r2SCAN predicts that Mn₂CsSbBr₂ in P222, orthorhombic has a volume per atom of 32.2 Å^3/atom.